Crystal & System & Functional & Remark & Result \\
\hline
cluster of 2 Al atoms on the bare GaN(10-10) surface & lowest total energy among the structures sampled, no cluster-surface reaction & r2SCAN+rVV10 & this method missed its lab check & energy gain per atom on clustering of isolated adatoms (positive if clustering is favorable) 0.31 eV; adatom detachment energy (one atom, final state an isolated adatom) 0.62 eV; formation energy per atom relative to the bulk metal 0.34 eV; E_bind per atom, free-atom reference (positive = stable) 3.40 eV \\
a 3-atom W cluster on θ-TaN(0001), with a full layer of NH in the places of the next N & lowest form found, unreacted with the surface & PBEsol & the same calculation in r2SCAN+rVV10 missed its lab check; rests on an intact structure that is metastable against reacting with the surface; an idealized termination & energy gain per atom on clustering of isolated adatoms (positive if clustering is favorable) 0.80 eV; adatom detachment energy (one atom, final state an isolated adatom) 1.75 eV; formation energy per atom relative to the bulk metal 3.26 eV; E_bind per atom, free-atom reference (positive = stable) 5.89 eV \\
4-atom antimony nucleus on clean TiN(111) (Ti-terminated) & lowest total energy among the structures sampled, no cluster-surface reaction & PBEsol & the same calculation in r2SCAN+rVV10 missed its lab check; includes a change of the slab's own moment; the slab's magnetism may be an artefact & energy gain per atom on clustering of isolated adatoms (positive if clustering is favorable) 0.07 eV; adatom detachment energy (one atom, final state an isolated adatom) 0.10 eV; E_bind per atom, free-atom reference (positive = stable) 5.11 eV; ΔE of fission into supported clusters of size 2 and 2 0.16 eV \\
cluster of 4 W atoms on α-cristobalite SiO2(101) with 4.9 surface Cl per nm² & lowest total energy among the structures sampled, no cluster-surface reaction & PBEsol & the same calculation in r2SCAN+rVV10 missed its lab check; may include a change of the surface itself; rests on an intact structure that is metastable against reacting with the surface & energy gain per atom on clustering of isolated adatoms (positive if clustering is favorable) 4.61 eV; adatom detachment energy (one atom, final state an isolated adatom) 7.05 eV; formation energy per atom relative to the bulk metal 4.34 eV; E_bind per atom, free-atom reference (positive = stable) 4.80 eV \\
Pt_4 cluster on monolayer MoS2 & lowest total energy among the structures sampled, no cluster-surface reaction & r2SCAN+rVV10 & this method missed its lab check & energy gain per atom on clustering of isolated adatoms (positive if clustering is favorable) 0.92 eV; adatom detachment energy (one atom, final state an isolated adatom) 2.02 eV; formation energy per atom relative to the bulk metal 2.09 eV; E_bind per atom, free-atom reference (positive = stable) 4.02 eV; ΔE of fission into supported clusters of size 2 and 2 3.03 eV \\
a 2-atom W cluster on Si(111), with one H on each top Si atom & lowest form found, including any reaction with the surface & rev-vdW-DF2 & the same calculation in r2SCAN+rVV10 missed its lab check; it reacts with the surface, and a lower structure may well be missing & energy gain per atom on clustering of isolated adatoms (positive if clustering is favorable) 0.14 eV; formation energy per atom relative to the bulk metal 3.31 eV; E_bind per atom, free-atom reference (positive = stable) 5.42 eV \\
W_3 cluster on α-Al2O3(0001) hydroxylated with 15.3 bridging OH per nm² & lowest total energy among the structures sampled, no cluster-surface reaction & rev-vdW-DF2 & the same calculation in r2SCAN+rVV10 missed its lab check; rests on an intact structure that is metastable against reacting with the surface & energy gain per atom on clustering of isolated adatoms (positive if clustering is favorable) 3.05 eV; formation energy per atom relative to the bulk metal 4.42 eV; E_bind per atom, free-atom reference (positive = stable) 4.31 eV \\
4-atom aluminum cluster on the (100) surface of copper & lowest total energy among the structures sampled, no cluster-surface reaction & PBEsol & the same calculation in r2SCAN+rVV10 missed its lab check; a larger cell may hold a lower, longer shape & energy gain per atom on clustering of isolated adatoms (positive if clustering is favorable) 0.21 eV; adatom detachment energy (one atom, final state an isolated adatom) 0.48 eV; formation energy per atom relative to the bulk metal -0.25 eV; E_bind per atom, free-atom reference (positive = stable) 4.06 eV; ΔE of fission into supported clusters of size 2 and 2 0.59 eV \\